Task: estimate the r2SCAN result for RhLaTe [F-43m] (remark: the crystal is unstable).
Answer: energy to give off solid Te 1.42 eV per atom

Task: estimate the r²SCAN+rVV10 result for SbAs$_3$Se$_6$ [Pm].
Answer: volume 25.0 Å³ per atom

Q: What does r2SCAN give for Ca6Au2Pb [Immm]?
A: The volume is 30.7 Å³ per atom.

When CsN3 (I4/mcm) is measured, the density is 3.5 g/cm³ (approximate).
Q: What does r²SCAN+rVV10 give for CsN$_3$ [C2/m]?
A: The density is 3.64 g/cm³, the energy above competing phases is 6 meV/atom and the cohesive energy is 4.04 eV/atom.

Task: estimate the r2SCAN result for Fe$_2$SrP$_4$ [I4/mmm].
Answer: formation energy -0.58 eV per atom

Task: estimate the HSE06 result for Li$_9$BN$_4$ [C2/m].
Answer: net magnetic moment 0.00 μB per atom

Task: estimate the GW (G0W0 from r²SCAN) result for WTeSe [Pm] (start: r²SCAN).
Answer: calculated band gap 1.34 eV

Q: What does HSEsol give for La2BrCl2 [C2/m]?
A: The volume is 31.1 Å³ per atom.